Simulation summary

## BaZrO2Se (P4/mmm), under 10 GPa
DFT (PBEsol) results
remark: without LO-TO splitting
highest-frequency Γ mode without LO–TO splitting: 408 cm⁻¹

## CdSbAlS4 (I-4)
PET-OMAD-S (machine-learned potential) results
remark: without LO-TO splitting
highest-frequency Γ mode without LO–TO splitting: 426 cm⁻¹

## Fe2Co3Ni3 (P-4m2)
PET-OMat-S (machine-learned potential) results
remark: without LO-TO splitting
highest-frequency Γ mode without LO–TO splitting: 274 cm⁻¹

## CoAgAl2 (P4/mmm), (001)-plane biaxial strain: -3.6%, cell clamped out of plane
PET-OMat-S (machine-learned potential) results
remark: without LO-TO splitting
highest-frequency Γ mode without LO–TO splitting: 316 cm⁻¹